Calculations on CaPdAuGa2 (space group P4/nmm, tetragonal) with r²SCAN yield an ε″ (interband, 0.5 eV) of 62, an ε″ (interband, 0.75 eV) of 67, an ε″ (interband, 1 eV) of 46, an ε″ (interband, 1.25 eV) of 31, an ε″ (interband, 1.5 eV) of 26 and an ε″ (interband, 2 eV) of 16.
Calculations on HfRh6As4 (space group P-6m2) with r²SCAN yield an ε″ (interband, 0.5 eV) of 51, an ε″ (interband, 0.75 eV) of 33, an ε″ (interband, 1 eV) of 21, an ε″ (interband, 1.25 eV) of 21, an ε″ (interband, 1.5 eV) of 21 and an ε″ (interband, 2 eV) of 21.
With r²SCAN, we obtain for Sc3GaO (space group P63/mmc, hexagonal) an ε″ (interband, 0.5 eV) of 28, an ε″ (interband, 0.75 eV) of 24, an ε″ (interband, 1 eV) of 24, an ε″ (interband, 1.25 eV) of 24, an ε″ (interband, 1.5 eV) of 20 and an ε″ (interband, 2 eV) of 12.
Calculations on Zn3Al2 (space group R-3m, rhombohedral) with r²SCAN yield an ε″ (interband, 3 eV) of 7.1 and an ε″ (interband, 5 eV) of 1.8.
Calculations on Ca2NiP (space group Amm2, orthorhombic) with r²SCAN yield an ε″ (interband, 0.5 eV) of 22, an ε″ (interband, 0.75 eV) of 16, an ε″ (interband, 1 eV) of 12, an ε″ (interband, 1.25 eV) of 11, an ε″ (interband, 1.5 eV) of 15 and an ε″ (interband, 2 eV) of 11.
With r²SCAN, we obtain for Cu15Zn4In (space group P4/mmm) an ε″ (interband, 0.5 eV) of 49, an ε″ (interband, 0.75 eV) of 17, an ε″ (interband, 1 eV) of 7.0, an ε″ (interband, 1.25 eV) of 3.7, an ε″ (interband, 1.5 eV) of 2.4 and an ε″ (interband, 2 eV) of 3.0.
Calculations on Y2Cu2In (space group P4/mbm, tetragonal) with r²SCAN yield an ε″ (interband, 0.5 eV) of 49, an ε″ (interband, 0.75 eV) of 31, an ε″ (interband, 1 eV) of 34, an ε″ (interband, 1.25 eV) of 27, an ε″ (interband, 1.5 eV) of 16 and an ε″ (interband, 2 eV) of 14.
With r²SCAN+rVV10, we obtain for La4AuTe2Se (space group P2/m) an ε″ (interband, 0.5 eV) of 41, an ε″ (interband, 0.75 eV) of 31, an ε″ (interband, 1 eV) of 20, an ε″ (interband, 1.25 eV) of 15, an ε″ (interband, 1.5 eV) of 11 and an ε″ (interband, 2 eV) of 4.5.
Calculations on La4BCl4 (space group C2/m, monoclinic) with r²SCAN+rVV10 yield an ε″ (interband, 0.5 eV) of 25, an ε″ (interband, 0.75 eV) of 16, an ε″ (interband, 1 eV) of 16, an ε″ (interband, 1.25 eV) of 11, an ε″ (interband, 1.5 eV) of 9.0 and an ε″ (interband, 2 eV) of 5.6.
With r²SCAN, we obtain for perovskite-type ScRh3B an ε″ (interband, 3 eV) of 16 and an ε″ (interband, 5 eV) of 9.2.
Calculations on Ca5Pd2Ag (space group I4/mcm, tetragonal) with r²SCAN yield an ε″ (interband, 0.5 eV) of 76, an ε″ (interband, 0.75 eV) of 46, an ε″ (interband, 1 eV) of 29, an ε″ (interband, 1.25 eV) of 19, an ε″ (interband, 1.5 eV) of 18 and an ε″ (interband, 2 eV) of 8.9.
With r²SCAN, we obtain for PrZnSn (space group P63/mmc) an ε″ (interband, 0.5 eV) of 2.4, an ε″ (interband, 0.75 eV) of 10, an ε″ (interband, 1 eV) of 28, an ε″ (interband, 1.25 eV) of 32, an ε″ (interband, 1.5 eV) of 30 and an ε″ (interband, 2 eV) of 18.
Calculations on Ti2CuAl3 (space group R-3m, rhombohedral) with r²SCAN yield an ε″ (interband, 3 eV) of 11 and an ε″ (interband, 5 eV) of 16.
With r²SCAN, we obtain for Ag9Au2Sb (space group P4/mmm) an ε″ (interband, 3 eV) of 7.0 and an ε″ (interband, 5 eV) of 3.8.
Calculations on Y2Au5Al8Si2 (space group Cmmm) with r²SCAN yield an ε″ (interband, 0.5 eV) of 82, an ε″ (interband, 0.75 eV) of 57, an ε″ (interband, 1 eV) of 37, an ε″ (interband, 1.25 eV) of 23, an ε″ (interband, 1.5 eV) of 15 and an ε″ (interband, 2 eV) of 8.9.
Calculations on Fe4Co3 (space group R-3m) with r²SCAN yield an ε″ (interband, 0.5 eV) of 36, an ε″ (interband, 0.75 eV) of 21, an ε″ (interband, 1 eV) of 16, an ε″ (interband, 1.25 eV) of 17, an ε″ (interband, 1.5 eV) of 17 and an ε″ (interband, 2 eV) of 16.